Simulation summary

perovskite cell of 4 SrTiO3 units with 3 of its strontium atoms replaced by barium, lowest arrangement found, (111) film clamped to the lattice of SrRuO3, space group Pm, pseudocubic axes a ≤ b ≤ c; PBEsol on r2SCAN+rVV10 geometries (remark: not checked against measurements; for one orientation of the dopants); site-averaged aa component of the Ti Born effective charge tensor 6.75 e; bb component of the Born effective charge tensor averaged over Ti sites 6.71 e; site-averaged BEC of Ti along c 6.71 e; site-averaged aa component of the O Born effective charge tensor -3.16 e; bb component of the Born effective charge tensor averaged over O sites -3.15 e; site-averaged BEC of O along c -3.15 e
(001)-oriented TiO2/SiO2 superlattice in the rutile structure, 7 and 1 cation planes in turn, stress-free, space group C2/m, the ideal rutile cell's axes a ≤ b; PBEsol on r2SCAN+rVV10 geometries (remark: not checked against measurements); site-averaged aa component of the Ti Born effective charge tensor 5.96 e; bb component of the Born effective charge tensor averaged over Ti sites 5.96 e; site-averaged BEC of Ti along c 7.21 e; site-averaged aa component of the Si Born effective charge tensor 4.66 e; bb component of the Born effective charge tensor averaged over Si sites 4.66 e; site-averaged BEC of Si along c 5.53 e
TiO2:Al,P (rutile, 1 Al_Ti + 1 P_Ti in 16 f.u.), lowest arrangement found, stress-free, space group P1, the ideal rutile cell's axes a ≤ b; PBEsol on r2SCAN+rVV10 geometries (remark: not checked against measurements; the rutile cell can't hold a distortion that may lower it); site-averaged aa component of the Ti Born effective charge tensor 5.67 e; bb component of the Born effective charge tensor averaged over Ti sites 5.74 e; site-averaged BEC of Ti along c 7.03 e; site-averaged aa component of the Al Born effective charge tensor 3.66 e; bb component of the Born effective charge tensor averaged over Al sites 3.71 e; site-averaged BEC of Al along c 3.68 e
rutile cell of 8 TiO2 formula units in which zirconium replaces 2 of the titanium atoms, one quasi-random cell, stress-free, space group P1, the ideal rutile cell's axes a ≤ b; PBEsol on r2SCAN+rVV10 geometries (remark: not checked against measurements); site-averaged aa component of the Ti Born effective charge tensor 5.90 e; bb component of the Born effective charge tensor averaged over Ti sites 5.91 e; site-averaged BEC of Ti along c 7.16 e; site-averaged aa component of the Zr Born effective charge tensor 5.84 e; bb component of the Born effective charge tensor averaged over Zr sites 5.82 e; site-averaged BEC of Zr along c 7.22 e
rutile TiO2 with 1 Ca for Ti and 2 F for O in 16 formula units, lowest arrangement found, stress-free, space group P1, the ideal rutile cell's axes a ≤ b; PBEsol on r2SCAN+rVV10 geometries (remark: not checked against measurements; the rutile cell can't hold a distortion that may lower it); site-averaged aa component of the Ti Born effective charge tensor 5.89 e; bb component of the Born effective charge tensor averaged over Ti sites 5.83 e; site-averaged BEC of Ti along c 7.06 e; site-averaged aa component of the Ca Born effective charge tensor 2.70 e; bb component of the Born effective charge tensor averaged over Ca sites 2.71 e; site-averaged BEC of Ca along c 3.12 e
rutile-structured TiO2 with Y-for-Ti and F-for-O substitutions (1 and 1, respectively, per 16-f.u. supercell), lowest arrangement found, stress-free, space group Cm, the ideal rutile cell's axes a ≤ b; PBEsol on r2SCAN+rVV10 geometries (remark: not checked against measurements; the rutile cell can't hold a distortion that may lower it); site-averaged aa component of the Ti Born effective charge tensor 6.03 e; bb component of the Born effective charge tensor averaged over Ti sites 6.03 e; site-averaged BEC of Ti along c 7.36 e; site-averaged aa component of the Y Born effective charge tensor 4.37 e; bb component of the Born effective charge tensor averaged over Y sites 4.37 e; site-averaged BEC of Y along c 4.85 e
rutile cell of 8 TiO2 formula units in which germanium replaces 1 of the titanium atoms, (101) film clamped to the lattice of IrO2, space group P-1, the ideal rutile cell's axes; PBEsol on r2SCAN+rVV10 geometries (remark: not checked against measurements); site-averaged aa component of the Ti Born effective charge tensor 6.24 e; bb component of the Born effective charge tensor averaged over Ti sites 5.97 e; site-averaged BEC of Ti along c 7.36 e; site-averaged aa component of the Ge Born effective charge tensor 4.94 e; bb component of the Born effective charge tensor averaged over Ge sites 4.79 e; site-averaged BEC of Ge along c 5.39 e
rutile cell of 8 TiO2 formula units in which zirconium replaces 1 of the titanium atoms, (101) film clamped to the lattice of RuO2, space group P-1, the ideal rutile cell's axes; PBEsol on r2SCAN+rVV10 geometries (remark: not checked against measurements; for one orientation of the dopants); site-averaged aa component of the Ti Born effective charge tensor 6.37 e; bb component of the Born effective charge tensor averaged over Ti sites 6.06 e; site-averaged BEC of Ti along c 7.35 e; site-averaged aa component of the Zr Born effective charge tensor 6.30 e; bb component of the Born effective charge tensor averaged over Zr sites 5.92 e; site-averaged BEC of Zr along c 7.13 e
TiO2:Nd,Ta (rutile, 1 Nd_Ti + 1 Ta_Ti in 8 f.u.), lowest arrangement found, stress-free, space group P1, the ideal rutile cell's axes a ≤ b; PBEsol on r2SCAN+rVV10 geometries (remark: not checked against measurements; functionals give different forms of the rutile cell); site-averaged aa component of the Ti Born effective charge tensor 5.48 e; bb component of the Born effective charge tensor averaged over Ti sites 5.38 e; site-averaged BEC of Ti along c 6.59 e; site-averaged aa component of the Nd Born effective charge tensor 4.21 e; bb component of the Born effective charge tensor averaged over Nd sites 4.23 e; site-averaged BEC of Nd along c 5.30 e
perovskite cell of 4 SrTiO3 units with 3 of its strontium atoms replaced by barium, lowest arrangement found, (110) film at 0% biaxial strain, space group Pm, pseudocubic axes a ≤ b; PBEsol on r2SCAN+rVV10 geometries (remark: not checked against measurements; for one orientation of the dopants); site-averaged aa component of the Ti Born effective charge tensor 6.39 e; bb component of the Born effective charge tensor averaged over Ti sites 6.39 e; site-averaged BEC of Ti along c 6.41 e; site-averaged aa component of the O Born effective charge tensor -3.04 e; bb component of the Born effective charge tensor averaged over O sites -3.04 e; site-averaged BEC of O along c -3.05 e
anatase-phase TiO2 with 1 Ti replaced by Y and 1 O replaced by Cl in a cell of 16 formula units, lowest arrangement found, stress-free, space group Pm, the ideal anatase cell's axes a ≤ b; PBEsol on r2SCAN+rVV10 geometries (remark: not checked against measurements); site-averaged aa component of the Ti Born effective charge tensor 6.15 e; bb component of the Born effective charge tensor averaged over Ti sites 6.09 e; site-averaged BEC of Ti along c 5.59 e; site-averaged aa component of the Y Born effective charge tensor 4.63 e; bb component of the Born effective charge tensor averaged over Y sites 3.94 e; site-averaged BEC of Y along c 4.23 e
rutile TiO2 supercell (8 formula units) containing 2 interstitial H plus 1 Sr substituting for Ti, lowest arrangement found, stress-free, space group Cm, the ideal rutile cell's axes a ≤ b; PBEsol on r2SCAN+rVV10 geometries (remark: not checked against measurements; the rutile cell is partly reconstructed); site-averaged aa component of the Ti Born effective charge tensor 5.24 e; bb component of the Born effective charge tensor averaged over Ti sites 5.59 e; site-averaged BEC of Ti along c 6.11 e; site-averaged aa component of the Sr Born effective charge tensor 2.52 e; bb component of the Born effective charge tensor averaged over Sr sites 2.72 e; site-averaged BEC of Sr along c 2.91 e